First-principles data

Task: estimate the r²SCAN result for YbPdTl [P-62m].
Answer: ε_2 at 0.5 eV excluding the intraband (Drude) term 90, ε_2 at 0.75 eV excluding the intraband (Drude) term 67, ε_2 at 1 eV excluding the intraband (Drude) term 47, ε_2 at 1.25 eV excluding the intraband (Drude) term 26, ε_2 at 1.5 eV excluding the intraband (Drude) term 26 and ε_2 at 2 eV excluding the intraband (Drude) term 14

Task: estimate the r²SCAN result for tetragonal Ag3 Mg2 Sc2 Zn1 [P4̄m2].
Answer: ε_2 at 0.5 eV excluding the intraband (Drude) term 78, ε_2 at 0.75 eV excluding the intraband (Drude) term 45, ε_2 at 1 eV excluding the intraband (Drude) term 28, ε_2 at 1.25 eV excluding the intraband (Drude) term 18, ε_2 at 1.5 eV excluding the intraband (Drude) term 10 and ε_2 at 2 eV excluding the intraband (Drude) term 8.5

Q: What does r²SCAN+rVV10 give for monoclinic Si1 Te2 Y3 [C2/c]?
A: The ε_2 at 0.5 eV excluding the intraband (Drude) term is 3.4, the ε_2 at 0.75 eV excluding the intraband (Drude) term is 2.7, the ε_2 at 1 eV excluding the intraband (Drude) term is 3.6, the ε_2 at 1.25 eV excluding the intraband (Drude) term is 3.3, the ε_2 at 1.5 eV excluding the intraband (Drude) term is 7.9 and the ε_2 at 2 eV excluding the intraband (Drude) term is 7.3.

Task: estimate the r²SCAN result for Sc2Mg2Ag2AuTl [P-4m2].
Answer: ε_2 at 0.5 eV excluding the intraband (Drude) term 57, ε_2 at 0.75 eV excluding the intraband (Drude) term 53, ε_2 at 1 eV excluding the intraband (Drude) term 38, ε_2 at 1.25 eV excluding the intraband (Drude) term 24, ε_2 at 1.5 eV excluding the intraband (Drude) term 16 and ε_2 at 2 eV excluding the intraband (Drude) term 9.7

Q: What does r²SCAN+rVV10 give for KHgSb [P63/mmc]?
A: The ε_2 at 0.5 eV excluding the intraband (Drude) term is 11, the ε_2 at 0.75 eV excluding the intraband (Drude) term is 9.4, the ε_2 at 1 eV excluding the intraband (Drude) term is 8.9, the ε_2 at 1.25 eV excluding the intraband (Drude) term is 6.8, the ε_2 at 1.5 eV excluding the intraband (Drude) term is 6.0 and the ε_2 at 2 eV excluding the intraband (Drude) term is 5.9.

Task: estimate the r²SCAN result for ScAl3Ge3 [R-3].
Answer: ε_2 at 3 eV excluding the intraband (Drude) term 22 and ε_2 at 5 eV excluding the intraband (Drude) term 13

Task: estimate the r²SCAN result for NiRh4CuGa2 [P4/mmm].
Answer: ε_2 at 3 eV excluding the intraband (Drude) term 14 and ε_2 at 5 eV excluding the intraband (Drude) term 6.1

Task: estimate the r²SCAN result for tetragonal Ge3 In1 La2 Rh4 [P4̄m2].
Answer: ε_2 at 0.5 eV excluding the intraband (Drude) term 58, ε_2 at 0.75 eV excluding the intraband (Drude) term 52, ε_2 at 1 eV excluding the intraband (Drude) term 39, ε_2 at 1.25 eV excluding the intraband (Drude) term 24, ε_2 at 1.5 eV excluding the intraband (Drude) term 18 and ε_2 at 2 eV excluding the intraband (Drude) term 16

Task: estimate the r²SCAN result for tetragonal Cr1 Ti1 V2 [P4/mmm].
Answer: ε_2 at 0.5 eV excluding the intraband (Drude) term 54, ε_2 at 0.75 eV excluding the intraband (Drude) term 38, ε_2 at 1 eV excluding the intraband (Drude) term 23, ε_2 at 1.25 eV excluding the intraband (Drude) term 19, ε_2 at 1.5 eV excluding the intraband (Drude) term 17 and ε_2 at 2 eV excluding the intraband (Drude) term 19

Q: What does r²SCAN give for D019 Co₃Pt?
A: The ε_2 at 0.5 eV excluding the intraband (Drude) term is 57, the ε_2 at 0.75 eV excluding the intraband (Drude) term is 39, the ε_2 at 1 eV excluding the intraband (Drude) term is 30, the ε_2 at 1.25 eV excluding the intraband (Drude) term is 32, the ε_2 at 1.5 eV excluding the intraband (Drude) term is 44 and the ε_2 at 2 eV excluding the intraband (Drude) term is 39.

Task: estimate the r²SCAN result for monoclinic P4 S3 Sc8 [C2/m].
Answer: ε_2 at 3 eV excluding the intraband (Drude) term 8.3 and ε_2 at 5 eV excluding the intraband (Drude) term 6.9

Q: What does r²SCAN give for CaAuSi2 [P21/m]?
A: The ε_2 at 3 eV excluding the intraband (Drude) term is 19 and the ε_2 at 5 eV excluding the intraband (Drude) term is 6.9.

Task: estimate the r²SCAN result for orthorhombic As2 Zr3 [Pnma].
Answer: ε_2 at 0.5 eV excluding the intraband (Drude) term 51, ε_2 at 0.75 eV excluding the intraband (Drude) term 40, ε_2 at 1 eV excluding the intraband (Drude) term 30, ε_2 at 1.25 eV excluding the intraband (Drude) term 27, ε_2 at 1.5 eV excluding the intraband (Drude) term 23 and ε_2 at 2 eV excluding the intraband (Drude) term 17

Task: estimate the r²SCAN result for Sr2Pt2Ag [Immm].
Answer: ε_2 at 3 eV excluding the intraband (Drude) term 8.7 and ε_2 at 5 eV excluding the intraband (Drude) term 5.4

Task: estimate the r²SCAN result for orthorhombic C1 Pt1 V3 [Imma].
Answer: ε_2 at 3 eV excluding the intraband (Drude) term 21 and ε_2 at 5 eV excluding the intraband (Drude) term 10

Q: What does r²SCAN give for tetragonal Al3 Ni1 Ru2 [P4/mmm]?
A: The ε_2 at 3 eV excluding the intraband (Drude) term is 8.6 and the ε_2 at 5 eV excluding the intraband (Drude) term is 7.2.

Task: estimate the r²SCAN result for monoclinic Ag1 Cu7 [C2/m].
Answer: ε_2 at 3 eV excluding the intraband (Drude) term 6.4 and ε_2 at 5 eV excluding the intraband (Drude) term 6.4

Task: estimate the r²SCAN result for tetragonal C1 La1 Ni1 [P4₂/mmc].
Answer: ε_2 at 0.5 eV excluding the intraband (Drude) term 11, ε_2 at 0.75 eV excluding the intraband (Drude) term 21, ε_2 at 1 eV excluding the intraband (Drude) term 27, ε_2 at 1.25 eV excluding the intraband (Drude) term 18, ε_2 at 1.5 eV excluding the intraband (Drude) term 15 and ε_2 at 2 eV excluding the intraband (Drude) term 12

Q: What does r²SCAN give for monoclinic Pd1 Se4 Y5 [C2/m]?
A: The ε_2 at 0.5 eV excluding the intraband (Drude) term is 60, the ε_2 at 0.75 eV excluding the intraband (Drude) term is 41, the ε_2 at 1 eV excluding the intraband (Drude) term is 27, the ε_2 at 1.25 eV excluding the intraband (Drude) term is 16, the ε_2 at 1.5 eV excluding the intraband (Drude) term is 12 and the ε_2 at 2 eV excluding the intraband (Drude) term is 6.1.

Q: What does r²SCAN give for HfZrFeRh [F-43m]?
A: The ε_2 at 3 eV excluding the intraband (Drude) term is 14 and the ε_2 at 5 eV excluding the intraband (Drude) term is 14.

Task: estimate the r²SCAN result for cubic Al3 Mg1 [Pm3̄m].
Answer: ε_2 at 3 eV excluding the intraband (Drude) term 7.4 and ε_2 at 5 eV excluding the intraband (Drude) term 1.4

Task: estimate the r²SCAN result for rhombohedral Ga1 S3 Se4 Y8 [R3̄m].
Answer: ε_2 at 0.5 eV excluding the intraband (Drude) term 54, ε_2 at 0.75 eV excluding the intraband (Drude) term 20, ε_2 at 1 eV excluding the intraband (Drude) term 15, ε_2 at 1.25 eV excluding the intraband (Drude) term 9.3, ε_2 at 1.5 eV excluding the intraband (Drude) term 9.6 and ε_2 at 2 eV excluding the intraband (Drude) term 5.9

Task: estimate the r²SCAN+rVV10 result for monoclinic Ta2 Te6 Zr1 [C2/m].
Answer: ε_2 at 3 eV excluding the intraband (Drude) term 6.5 and ε_2 at 5 eV excluding the intraband (Drude) term 11

Task: estimate the r²SCAN result for tetragonal In1 Ti3 [I4/mmm].
Answer: ε_2 at 3 eV excluding the intraband (Drude) term 15 and ε_2 at 5 eV excluding the intraband (Drude) term 6.3